With ωB97X-D3(BJ), we obtain for the transition state of the gas-phase protolysis Sn(N(CH3)2)4 + N2H4 → Sn(N(CH3)2)3(NH2NH) + HN(CH3)2 (singlet path) a length of the Sn-N bond being cleaved of 2.20 Å, a Sn-N Mayer bond order (breaking bond) of 0.55, a length of the H-N bond being cleaved of 1.35 Å, a H-N Mayer bond order (breaking bond) of 0.43, a length of the developing tin–nitrogen bond of 2.25 Å and a MBO of the forming Sn–N bond of 0.71.